{"formula": "MgTe (10-10)/Si (100), lattice match 2", "xc": "r2SCAN+rVV10 with HSE06 band edges", "valence offset (film less substrate) [eV]": -1.01, "conduction offset (film less substrate) [eV]": 0.983}